ωB97M-V/C-PCM//B3LYP-D4 predicts that the transformation of Ga(NH2)2(NH3)(NHGa(NH2)2(NH3)) into Ga(NH2)2(NH3)(OOH) and Ga(NH2)3(NH3) by reaction with H2O2 under aqueous conditions (1 M undissociated species in pure water, implicit solvent only) (remark: checked against only a few measurements) has a Gibbs energy of reaction at 25 °C of -12.6 kJ/mol.
DLPNO-CCSD(T)/CBS//B3LYP-D4 plus ωB97M-V/SMD solvation predicts that the aqueous reaction H2O + Si(OH)3(SiF3) → SiHF3 + Si(OH)4 (undissociated molecules at 1 mol/L in pure water, no explicit solvent) (remark: checked against only a few measurements) has a Gibbs energy of reaction at 25 °C of -138.6 kJ/mol.
DLPNO-CCSD(T)/CBS//B3LYP-D4 plus ωB97M-V/SMD solvation gives the reaction HF + Si(OH)3(SiF3) → SiF4 + SiH(OH)3 in aqueous solution (1 M undissociated species in pure water, implicit solvent only) (remark: checked against only a few measurements; the continuum hydrates HF too weakly) a Gibbs energy of reaction at 25 °C of -150.7 kJ/mol.
ωB97M-V/C-PCM//B3LYP-D4 predicts that the aq. reaction yielding H2O + Si(GeH3)3(OP(O)(OH)2) from H3PO4 + Si(OH)(GeH3)3 (1 M undissociated species in pure water, implicit solvent only) (remark: checked against only a few measurements) has a Gibbs energy of reaction at 25 °C of 11.8 kJ/mol.
DLPNO-CCSD(T)/CBS//B3LYP-D4 plus ωB97M-V/SMD solvation gives the reaction CH3C(O)OOH + SiH(NH2)2(SiH3) → CH3COOH + SiH(NH2)2(OSiH3) in aqueous solution (1 M undissociated species in pure water, implicit solvent only) (remark: checked against only a few measurements) a Gibbs energy of reaction at 25 °C of -554.4 kJ/mol.
ωB97M-V/SMD//B3LYP-D4 predicts that the reaction H2O2 + SiF(OH)2(CH2SiH3) → H2O + SiF(OH)2(OCH2SiH3) in aqueous solution (1 M undissociated species in pure water, implicit solvent only) (remark: checked against only a few measurements) has a Gibbs energy of reaction at 25 °C of -299.1 kJ/mol and an electronic energy of reaction of -317.2 kJ/mol.
ωB97M-V/SMD//B3LYP-D4 predicts that the reaction Br2 + Cd(OH)(TeH)(H2O)2 → TeHBr + CdBr(OH)(H2O)2 in aqueous solution (1 M undissociated species in pure water, implicit solvent only) (remark: checked against only a few measurements) has a Gibbs energy of reaction at 25 °C of -153.3 kJ/mol and an electronic energy of reaction of -152.8 kJ/mol.
DLPNO-CCSD(T)/CBS//B3LYP-D4 plus ωB97M-V/SMD solvation predicts that the reaction HOCl + Ge(OH)3(GeH3) → HCl + Ge(OH)3(OGeH3) in aqueous solution (1 M undissociated species in pure water, implicit solvent only) (remark: checked against only a few measurements) has a Gibbs energy of reaction at 25 °C of -282.1 kJ/mol.
PBE0-D3(BJ)/SMD//B3LYP-D4 gives the reaction SiF2(CH3)(OSiH3) + H2O → SiF2(OH)(CH3) + SiH3(OH) in aqueous solution (1 M undissociated species in pure water, implicit solvent only) (remark: checked against only a few measurements) a Gibbs energy of reaction at 25 °C of 4.6 kJ/mol.
r2SCAN-D4/SMD//B3LYP-D4 predicts that the aqueous reaction NH2OH + H15FOSi10 (SMILES O[Si]1(F)[SiH]2[SiH2][SiH]3[SiH2][SiH]([SiH2]2)[SiH2][SiH]1[SiH2]3) → H18FNO2Si10 (SMILES NO[Si](O)(F)[SiH]1[SiH2][SiH]2[SiH2][SiH2][SiH2][SiH]([SiH2]2)[SiH2]1) (1 M undissociated species in pure water, implicit solvent only) (remark: checked against only a few measurements) has a Gibbs energy of reaction at 25 °C of -63.3 kJ/mol.
ωB97M-V/SMD//B3LYP-D4 predicts that the reaction of [SiF3(BH3)]⁻ with H2O in water to give [BH4]⁻ and SiF3(OH) (1 M undissociated species in pure water, implicit solvent only) (remark: checked against only a few measurements) has a Gibbs energy of reaction at 25 °C of -49.4 kJ/mol and an electronic energy of reaction of -34.8 kJ/mol.
LC-ωPBE-D3(BJ)/SMD//B3LYP-D4 predicts that the aqueous reaction Si(CH3)2(OSiH3)(C(CH3)3) + H2O → Si(OH)(CH3)2(C(CH3)3) + SiH3(OH) (1 M undissociated species in pure water, implicit solvent only) (remark: checked against only a few measurements) has a Gibbs energy of reaction at 25 °C of 11.3 kJ/mol.